Calculated properties

crystal  symmetry  system  theory  result
Y2NiAl4Ge2  No. 139  -  SevenNet-0 (machine-learned potential)  Voigt–Reuss–Hill shear modulus 19.40 GPa; Young's modulus (Voigt–Reuss–Hill average) 53.82 GPa; stiffness matrix element C11 116.6 GPa; stiffness matrix element C12 71.80 GPa; stiffness matrix element C13 57.61 GPa; stiffness matrix element C33 112.6 GPa
KNaNb2Se6  No. 35  -  GGA-PBEsol  Voigt–Reuss–Hill shear modulus 12.44 GPa; Young's modulus (Voigt–Reuss–Hill average) 32.92 GPa; ν (Hill average) 0.323; longitudinal sound velocity vl (polycrystalline) 3.177 km s⁻¹; aggregate shear-wave velocity VS 1.625 km s⁻¹; θD from elastic constants 184.3 K
AuAg  No. 141  relaxed from the Fddd structure  PET-OMat-S (machine-learned potential)  Voigt–Reuss–Hill shear modulus 23.52 GPa; Young's modulus (Voigt–Reuss–Hill average) 65.93 GPa; stiffness matrix element C11 130.3 GPa; stiffness matrix element C12 100.0 GPa; stiffness matrix element C13 103.0 GPa; stiffness matrix element C33 130.1 GPa
NiIn2O4  No. 74  -  MACE-MPA-0 (machine-learned potential)  Voigt–Reuss–Hill shear modulus 46.71 GPa; Young's modulus (Voigt–Reuss–Hill average) 126.5 GPa; ν (Hill average) 0.354; longitudinal sound velocity vl (polycrystalline) 5.660 km s⁻¹; aggregate shear-wave velocity VS 2.691 km s⁻¹; θD from elastic constants 383.7 K
CdGeTeO6  P312  -  SevenNet-l3i5 (machine-learned potential)  Voigt–Reuss–Hill shear modulus 46.56 GPa; Young's modulus (Voigt–Reuss–Hill average) 122.5 GPa; stiffness matrix element C11 243.6 GPa; stiffness matrix element C12 117.0 GPa; stiffness matrix element C13 57.77 GPa; stiffness matrix element C33 124.4 GPa
Zr2NiGeSi  No. 12  -  SevenNet-l3i5 (machine-learned potential)  Voigt–Reuss–Hill shear modulus 66.19 GPa; Young's modulus (Voigt–Reuss–Hill average) 173.0 GPa; ν (Hill average) 0.307; longitudinal sound velocity vl (polycrystalline) 5.893 km s⁻¹; aggregate shear-wave velocity VS 3.109 km s⁻¹; θD from elastic constants 405.8 K
NbTaV2C4  No. 12  -  PET-OMat-S (machine-learned potential)  Voigt–Reuss–Hill shear modulus 177.1 GPa; Young's modulus (Voigt–Reuss–Hill average) 439.1 GPa; ν (Hill average) 0.240; longitudinal sound velocity vl (polycrystalline) 7.753 km s⁻¹; aggregate shear-wave velocity VS 4.535 km s⁻¹; θD from elastic constants 690.0 K
Pd4Zn3Ag2  No. 71  -  PET-MAD-S 1.6 (machine-learned potential)  Voigt–Reuss–Hill shear modulus 40.02 GPa; Young's modulus (Voigt–Reuss–Hill average) 107.8 GPa; ν (Hill average) 0.347; longitudinal sound velocity vl (polycrystalline) 4.056 km s⁻¹; aggregate shear-wave velocity VS 1.961 km s⁻¹; θD from elastic constants 267.0 K
NbPt2  No. 227  same cell size and shape as NbNi2  PET-OMat-S (machine-learned potential)  Voigt–Reuss–Hill shear modulus 284.7 GPa; Young's modulus (Voigt–Reuss–Hill average) 757.4 GPa; stiffness matrix element C11 1036 GPa; stiffness matrix element C12 596.5 GPa; stiffness matrix element C44 338.7 GPa; ν (Hill average) 0.330
CoCu7  P2/m  -  PET-OMat-S (machine-learned potential)  Voigt–Reuss–Hill shear modulus 54.77 GPa; Young's modulus (Voigt–Reuss–Hill average) 146.4 GPa; ν (Hill average) 0.336; longitudinal sound velocity vl (polycrystalline) 4.978 km s⁻¹; aggregate shear-wave velocity VS 2.472 km s⁻¹; θD from elastic constants 364.2 K
C8H9N3O2S2  No. 2  -  r2SCAN+D3(BJ)  Voigt–Reuss–Hill shear modulus 6.63 GPa; Young's modulus (Voigt–Reuss–Hill average) 17.18 GPa; ν (Hill average) 0.295
Pt2AuTe6  No. 162  -  PET-OMat-S (machine-learned potential)  Voigt–Reuss–Hill shear modulus 27.51 GPa; Young's modulus (Voigt–Reuss–Hill average) 70.37 GPa; stiffness matrix element C11 114.8 GPa; stiffness matrix element C12 40.16 GPa; stiffness matrix element C13 36.40 GPa; stiffness matrix element C33 55.21 GPa
Fe3RhSi4  R3  -  PET-OMat-S (machine-learned potential)  Voigt–Reuss–Hill shear modulus 112.4 GPa; Young's modulus (Voigt–Reuss–Hill average) 283.5 GPa; stiffness matrix element C11 348.1 GPa; stiffness matrix element C12 120.2 GPa; stiffness matrix element C13 113.3 GPa; stiffness matrix element C33 393.7 GPa
CdCr2GeO6  No. 146  same cell size and shape as CdCr2SnO6  GGA-PBEsol  Voigt–Reuss–Hill shear modulus 77.68 GPa; Young's modulus (Voigt–Reuss–Hill average) 199.5 GPa; stiffness matrix element C11 279.2 GPa; stiffness matrix element C12 118.3 GPa; stiffness matrix element C13 93.79 GPa; stiffness matrix element C33 227.2 GPa
Lu4FeZn3  No. 123  -  PET-OMat-S (machine-learned potential)  Voigt–Reuss–Hill shear modulus 34.74 GPa; Young's modulus (Voigt–Reuss–Hill average) 87.91 GPa; stiffness matrix element C11 105.5 GPa; stiffness matrix element C12 34.85 GPa; stiffness matrix element C13 46.00 GPa; stiffness matrix element C33 97.03 GPa
CrPt2Al4  No. 166  -  MACE-MPA-0 (machine-learned potential)  Voigt–Reuss–Hill shear modulus 79.71 GPa; Young's modulus (Voigt–Reuss–Hill average) 203.6 GPa; stiffness matrix element C11 267.8 GPa; stiffness matrix element C12 109.4 GPa; stiffness matrix element C13 84.51 GPa; stiffness matrix element C33 277.0 GPa